Calculated properties

## IrTaO4 (I4_1md), calculated at 300 K
r2SCAN results
50% thermal conductivity accumulation frequency at 100 nm grain size: 104 1/cm
90% thermal conductivity accumulation frequency at 100 nm grain size: 253 1/cm

## Hf3N4 (C2/m), at 300 K
r2SCAN results
50% thermal conductivity accumulation frequency at 100 nm grain size: 112 1/cm
90% thermal conductivity accumulation frequency at 100 nm grain size: 252 1/cm

## Ag3TaS4 (P-43m), calculated at 300 K
r²SCAN+rVV10 results
50% thermal conductivity accumulation frequency at 100 nm grain size: 23 1/cm
90% thermal conductivity accumulation frequency at 100 nm grain size: 50 1/cm

## BaAlGeH (P3m1), calculated at 600 K
r2SCAN results
50% thermal conductivity accumulation frequency at 100 nm grain size: 70 1/cm
90% thermal conductivity accumulation frequency at 100 nm grain size: 135 1/cm

## SrCaCuO3 (C2/m), calculated at 300 K
r2SCAN results
50% thermal conductivity accumulation frequency at 100 nm grain size: 99 1/cm
90% thermal conductivity accumulation frequency at 100 nm grain size: 272 1/cm

## CdZn2S3 (Cc), calculated at 300 K
r2SCAN results
50% thermal conductivity accumulation frequency at 100 nm grain size: 51 1/cm
90% thermal conductivity accumulation frequency at 100 nm grain size: 128 1/cm

## ZnInAsSe (R3m), calculated at 300 K
r²SCAN+rVV10 results
50% thermal conductivity accumulation frequency at 100 nm grain size: 52 1/cm
90% thermal conductivity accumulation frequency at 100 nm grain size: 117 1/cm

## Cu2FeSnS4 (P-42m), at 300 K
r2SCAN results
50% thermal conductivity accumulation frequency at 100 nm grain size: 53 1/cm
90% thermal conductivity accumulation frequency at 100 nm grain size: 95 1/cm

## Na5AmO6 (C2/m), calculated at 300 K
r2SCAN results
50% thermal conductivity accumulation frequency at 100 nm grain size: 86 1/cm
90% thermal conductivity accumulation frequency at 100 nm grain size: 526 1/cm

## Hf2ZrNi4As4 (Pm), at 600 K
r2SCAN results
50% thermal conductivity accumulation frequency at 100 nm grain size: 57 1/cm
90% thermal conductivity accumulation frequency at 100 nm grain size: 109 1/cm

## LiU3O8 (Amm2), calculated at 300 K
r²SCAN+U results
50% thermal conductivity accumulation frequency at 100 nm grain size: 75 1/cm
90% thermal conductivity accumulation frequency at 100 nm grain size: 210 1/cm

## Cu3In3O8 (P2_1/c), calculated at 600 K
r2SCAN results
50% thermal conductivity accumulation frequency at 100 nm grain size: 64 1/cm
90% thermal conductivity accumulation frequency at 100 nm grain size: 178 1/cm